When an O vacancy near the interface, SiO2 on Si3N4 (2-coordinated site (all Si) in amorphous Si3N4, 0.2 Å away from interface 1) is calculated with r²SCAN (remark: one site in one model; one charge is only metastable; the defect moves or rebonds away from this site; the same calculation in HSE06 missed its lab check), the ε(+1/0) − E_VBM, a-Si3N4 is -1.31 eV.